[Ru(CH₅N)(H₂O)₅]3+ (solvent: water) (octahedral, doublet, ligand bound by 1 amine N; ligand, in any protonation state: methylamine) was studied in ωB97M-V/SMD//B3LYP-D4 with no outer waters, where its Wiberg bond order from Ru to the ligand's amine N equals 0.51, its lowest Wiberg bond order from Ru to water equals 0.28 and its highest Wiberg bond order from Ru to water equals 0.40.